Al2O3/As-terminated In0.5Ga0.5As(001), As dangling bond (backed by one As, one Ga and one In) with added F (charge -2; at the interface; nearest its centre are As at 1.4 Å, F at 1.4 Å and O at 2.7 Å) in a stack by PBEsol on HSE06 geometries (remark: atoms' shifts narrowly missed their lab check; one small model of the interface; the alloy is an ordered stand-in; the passivant doesn't stay bonded at the defect; the defect has rebonded away from its first site) -> initial-state As 3d binding-energy shift caused by the defect (one atom 1.4 Å from the defect's centre) -1.01 eV, initial-state O 1s binding-energy shift caused by the defect (one atom 2.7 Å from the defect's centre) -1.05 eV, initial-state Al 2p binding-energy shift caused by the defect (one atom 2.7 Å from the defect's centre) -1.12 eV, initial-state In 3d binding-energy shift caused by the defect (one atom 2.8 Å from the defect's centre) -0.48 eV, initial-state O 1s binding-energy shift caused by the defect (one atom 2.9 Å from the defect's centre) -0.42 eV, initial-state Al 2p binding-energy shift caused by the defect (one atom 3.2 Å from the defect's centre) -0.51 eV